Simulation summary

r2SCAN molecular dynamics predicts that the recoil ejection of F from the surface of low-cristobalite SiO₂(101) with 4.9 single silanol groups per nm², then 0.6 HF per nm² added (individual trajectory of fluorine recoiling perpendicularly outward from 1.62 Å below the slab's highest atom, initial kinetic energy 8.628 eV, 1 F–Si bond to the surface, 0 K, 1.63 nm² cell) has a force pulling the F atom back toward the surface at 5.99 fs of 4.46 eV/Å, a force pulling the F atom back toward the surface at 12.99 fs of 3.30 eV/Å, a force pulling the F atom back toward the surface at 19.84 fs of 2.42 eV/Å, a force pulling the F atom back toward the surface at 30.34 fs of 1.12 eV/Å, a force pulling the F atom back toward the surface at 39.34 fs of 0.67 eV/Å and a force pulling the F atom back toward the surface at 51.34 fs of 0.72 eV/Å.
r2SCAN predicts that an ordered substitutional alloy with Ge occupying 1/8 of the In sites in InP (space group F4̄3m) (neutral In₇GeP₈ supercell, space group F4̄3m, (111)[112̄] shear, all other stress components relaxed) (remark: on a k-mesh that may miss the band edges) has a calculated band gap at 38.5% shear strain (highest occupied to lowest unoccupied level, zero if the dopant adds carriers) of 0.00 eV and a calculated band gap at 42% shear strain (highest occupied to lowest unoccupied level, zero if the dopant adds carriers) of 0.00 eV.
r2SCAN+rVV10 predicts that a C atom (in C2H6AlO; bonded to 2 H, C and Al) of the adsorbed product of the step O-AlEt2* + H2O → O-AlEt(OH)* + C2H6 (earlier: AlEt3 monomer binds at O-H and loses Et as C2H6) on hexagonal La₂O₃(0001) hydroxylated to 10.0 OH groups/nm² (0.83 nm⁻² coverage) (remark: one of several forms of this termination; the surface is metastable, as it has a lower form; the product may have lower forms) has a d(C–H) of 1.10 Å, a bond distance R(C–C) of 1.54 Å, a d(C–Al) of 1.98 Å and a height h above the top non-H atom of the adsorbate-free slab of 2.3 Å.
ωB97M-V//ωB97X-D3(BJ) predicts that the precursor complex in the gas-phase ligand metathesis of HfHI₃ with BH₃ giving HfH₂I₂ and BH₂I (singlet state) (remark: not checked against measurements) has a H(298 K) − ΣH(free reactants, 298 K) of -215.9 kJ mol⁻¹.
r2SCAN molecular dynamics gives one impact of a neutral 25 eV Xe atom on (100)-oriented Si slab with a 2×1 reconstruction and every dimer atom singly terminated by F (vertical incidence, aimed 0.1 Å from the highest Si, line passing 0.59 Å from an F at z = +1.5 Å and 0.10 Å from an Si at z = 0 (z up from the top), slab 0 K, depth below the host's top atom, negative above) (remark: one trajectory, not a mean) a projectile–nearest-atom separation at 1.3 fs of 3.62 Å, a projectile–nearest-atom separation at 11.6 fs of 3.01 Å, a projectile–nearest-atom separation at 22.4 fs of 2.41 Å, a projectile–nearest-atom separation at 33.6 fs of 2.00 Å, a projectile–nearest-atom separation at 36.1 fs of 1.98 Å and a projectile–nearest-atom separation at 46.2 fs of 2.23 Å.
r2SCAN gives an O atom (bonded to 1 Ga and 2 Zn; 3.15 Å from the defect) at an O vacancy with one H 2.1 Å away (charge +1; as H on metal; the missing O was bonded to 3 Ga; the metals nearest to the vacant site are Ga at 1.9 Å, Ga at 2.2 Å, Ga at 2.4 Å, Zn at 2.6 Å and Zn at 2.7 Å) in amorphous Ga-Zn-O with Ga:Zn = 1:2 (remark: such values missed their lab check; a learned potential made the glass; the sign means little, as η is near 1) a ¹⁷O quadrupolar coupling constant C_Q of 5.25 MHz and a quadrupolar asymmetry of 0.93.
HSE06 gives the Pᵢ defect in GeAsSe (space group Pnna) (using elemental reference phases for the atomic chemical potentials) (remark: a lower state may be missing; the guest may have taken a host atom's site; not checked against measurements) a defect formation energy at the valence band maximum (q = +3) of 0.44 eV and a defect formation energy at the valence band maximum (q = +1) of 1.10 eV.
r2SCAN+rVV10 predicts that a TiN(001)/P4mm-PbZr₀.₅Ti₀.₅O₃(001)/TiN(001) capacitor under short-circuit boundary conditions (16 cation planes thick, ending in (Zr,Ti)O2 below and PbO above, ordered alloy, rock-salt TiN strained to fit the film, abrupt single-domain model, polarized away from the top interface) (remark: not checked against measurements; the electrode is strained by up to 5.5%; sensitive to spin; carriers spilled into the film in r2SCAN+rVV10, so barriers and fields reflect a pinned band edge, not the interface) has an Ez in the film (+z along the out-of-plane polarization) of -1.0 MV/cm.
one-shot HSE06 on r2SCAN+rVV10 orbitals and geometries gives a freestanding Hf₀.₅Zr₀.₅O₂ membrane with (101) faces and 6 cation layers, derived from the tetragonal P42/nmc polymorph (indices on a 3.6×3.6×5.2 Å cell, alternating Hf and Zr planes, no adsorbates, 1 Zn substituting Hf plus 1 O vacancy per 45 Å² supercell, dopants in the mid-film layers) (remark: not checked against measurements; the doped film is only metastable; includes a rearrangement of a face) an E_sol (wurtzite ZnO consumed, monoclinic HfO₂ released) of 1.291 eV per Zn.
HISS predicts that an O vacancy defect near the interface of an amorphous Al₂O₃ film with a β-Ga₂O₃(2̄01) substrate (β-Ga₂O₃, d = 6.0 Å from interface 1) (remark: one site in one model; shallow levels aren't counted) has a favored defect charge state with the Fermi level at EV of β-Ga₂O₃ of 2 e and a most stable charge state q with Fermi level at the conduction-band minimum of β-Ga₂O₃ of 0.00 e.
HISS predicts that an O vacancy near the interface of SiO₂ on 4H-SiC, polar (0001)/(000-1) faces (2.6 Å into the amorphous SiO2 from interface 2, the C face, (000-1), of 4H-SiC against SiO2, total charge 0, reaction: Si-Si + H2O → Si-OH + H-Si) (remark: one path at one site in one model; an end point may not be fully relaxed; the top is that of the reactants' approach, before the bond breaks; the bond breaks after this top; not checked against measurements) has an apparent activation energy relative to the separated neutral site and gas-phase H₂O of 0.77 eV.
r2SCAN+rVV10 predicts that a substrate-free ZrO₂ film with a thickness of 8 cation layers, cut parallel to the (001) plane of the polar Pca21 crystal (c-axis polarization, per 27 Å² cell: 1 extra F⁻ on the positive side, 1 F in place of O on the negative side) (remark: not checked against measurements; rough, as the bare film leaves this phase) has a total-energy change from the pristine slab per charge pair introduced at the surfaces, with HF as reactant and H₂O as product (negative = exothermic) of -1.649 eV.
rev-vdW-DF2 gives atomic I coadsorbed with a pre-existing CH₃O adlayer (7.8 nm⁻²) on Si-terminated NbSi₂(101̄2) (1.53 nm² of surface per periodic cell) (remark: this method missed its lab check on clean surfaces; the surface itself rearranges) a surface binding energy of the adsorbate, Eb (negative if bound) of -1.81 eV and a coverage-induced change in adsorption energy from the clean surface (positive if weaker) of 1.01 eV.
HSE06 gives Si on Hf's site next to interstitial O in HfO2 (space group Pca21) (charge -1, spin 1/2, about C1 symmetry, nucleus: O with 3 Hf at 2.03 to 2.14 Å, 4.55 Å from the atom with the most spin) (remark: this charge is never the stable one; the electron may be partly the host's own) a PAW-sphere p spin population of the atom of 0.014 electrons.
binary-encounter-Bethe (BEB) theory on G0W0 levels//ωB97X-D3(BJ) gives gaseous GaCl(NH3) (name: amminechlorogallium) (remark: not checked against measurements) a total ionization cross section at an incident electron energy of 70 eV of 10.7 Å², a total ionization cross section at an incident electron energy of 100 eV of 10.2 Å², a total ionization cross section at an incident electron energy of 200 eV of 8.13 Å², a total ionization cross section at an incident electron energy of 500 eV of 4.93 Å² and a total ionization cross section at an incident electron energy of 1000 eV of 3.08 Å².
rev-vdW-DF2 predicts that a substitutional Sb impurity at a lattice site 1.4 Å beneath the (100) surface of Mo (remark: this method missed its lab check on pure metals) has a substitution energy E_sub with SbH₃ gas minus 3/2 H₂ as the Sb reservoir and solid Mo as the Mo reservoir of -0.83 eV and a segregation energy relative to the equivalent site 4.6 Å below the surface (negative if this site is favored) of -0.54 eV.
PBEsol ΔSCF on HSE06 geometries predicts that a Si atom (bonded to 4 O at 1.56 to 1.79 Å; 3.5 Å from the defect's centre; 2.9 Å into the amorphous SiO2 from the interface) at an O vacancy (charge +2; 3.4 Å into the amorphous SiO2 from the interface) in a stack of monoclinic HfO2(001) on amorphous SiO2 (remark: atoms' shifts narrowly missed their lab check; one small model of the interface; atoms move off their sites; the frozen core made Si's shifts 12% too large in test molecules) has a Si 2p core-level shift with respect to the mean binding energy in the interior of a-SiO₂ without the defect of 1.23 eV, an initial-state part of ΔEB(Si 2p) w.r.t. the mean EB of interior sites in amorphous SiO₂ with the defect absent of 1.50 eV and a core-hole relaxation contribution to the Si 2p chemical shift vs. the defect-free a-SiO₂ interior average of -0.27 eV.
HSE06 ΔSCF on r2SCAN geometries predicts that the Sb_Al defect in rhombohedral perovskite LaAlO₃ (charge 0, atom: Sb with 6 O at 2.08 to 2.18 Å, part of the defect) (remark: such values missed their lab check, which had only other elements) has a Sb 3d BE shift referenced to the antimony-on-aluminum defect with charge +2 of -1.88 eV.
HSE06 on r2SCAN geometries gives a Zn atom (bonded to 4 O; 3.25 Å from the defect) at an O vacancy holding two H (charge 0; as two H on metals; the missing O was bonded to 1 In and 3 Zn; nearest metals In at 2.0 Å, Zn at 2.1 Å, Zn at 2.1 Å, Zn at 2.3 Å and In at 3.3 Å) in amorphous In-Zn-O with In:Zn = 1:3 (remark: such values missed their lab check; a learned potential made the glass) a ⁶⁷Zn quadrupolar coupling constant C_Q of -13.2 MHz.
rev-vdW-DF2 predicts that CH₂CH₂OH adsorbed on Ru(0001) precovered with 1,5-cyclooctadiene at 1.3 molecules per nm² (1.59 nm² cell, cod: 1,5-cyclooctadiene) (remark: this method missed its lab check on clean surfaces) has a formation energy taking CH₄(g), H₂O(g) and H₂(g) as reference states of 1.43 eV.
rev-vdW-DF2//r2SCAN+rVV10 predicts that the reaction O(g) → O(surface) on O/H-Ge(110) (one H atop every surface Ge, 4.4 O per nm²) (simulation cell with a 1.36 nm² cross-section parallel to the surface) (remark: r2SCAN+rVV10 missed its lab check on metals) has a mean ΔE_rxn from zero up to this coverage of -5.82 eV.
r2SCAN+rVV10 predicts that one Ar atom in a-Zr₂Al₂O₇ (remark: not checked against measurements; a learned potential made the glass; in some cells a lower path may be missing, or one of the path's saddles is unconfirmed, so the barrier may be too low) has a median permeation activation energy EP (5 cells, maximum along the most favorable pathway through the glass, measured from the free gas) of 5.54 eV, a median ZPE-corrected permeation barrier over 5 cells, from the free gas to the highest point of the easiest path through the amorphous network of 5.58 eV, a median migration energy Em of 5 model cells (deepest site to the peak of the lowest-barrier path across the glass) of 4.17 eV and an E_diff incl. ZPE (top of easiest path through the glass vs. lowest site, median of 5 cells) of 4.17 eV.
r2SCAN gives an In atom (bonded to 5 O; 2.56 Å from the defect) at interstitial H (charge +1; as a hydroxyl; nearest metals Ga at 2.4 Å, In at 2.6 Å, Ga at 2.7 Å, Ga at 2.9 Å and Ga at 3.0 Å) in amorphous In-Ga-O with In:Ga = 1:5 (remark: such values missed their lab check, which had only other elements; a learned potential made the glass) a nuclear quadrupole interaction constant C_Q(¹¹⁵In) of 184 MHz and a quadrupolar asymmetry of 0.84.
HSE06 on r2SCAN geometries gives an O atom (bonded to 1 In and 2 Ga; 3.05 Å from the defect) at interstitial H (charge +1; as a hydroxyl; nearest metals Ga at 2.3 Å, Ga at 2.4 Å, Zn at 2.5 Å, Zn at 2.6 Å and Ga at 3.1 Å) in non-crystalline In–Ga–Zn oxide with [In]:[Ga]:[Zn] = 1:4:1 (remark: such values missed their lab check; a learned potential made the glass) a ¹⁷O quadrupolar coupling constant C_Q of 5.88 MHz.